Calculated properties

Compound	Symmetry	Case	Functional	Volume [Å³/atom]
Ta3Ti2W3	No. 71	at a pressure of 16 GPa	PET-OMAD-S (machine-learned potential)	15.3